| crystal | space group | method | imaginary part of the dielectric constant due to interband transitions at 0.5 eV | imaginary part of the dielectric constant due to interband transitions at 0.75 eV | imaginary part of the dielectric constant due to interband transitions at 1 eV | imaginary part of the dielectric constant due to interband transitions at 1.25 eV | imaginary part of the dielectric constant due to interband transitions at 1.5 eV | imaginary part of the dielectric constant due to interband transitions at 2 eV |
|---|---|---|---|---|---|---|---|---|
| titanium aluminide (TiAl) | Cmcm | r2SCAN meta-GGA | 39 | 28 | 26 | 22 | 21 | 18 |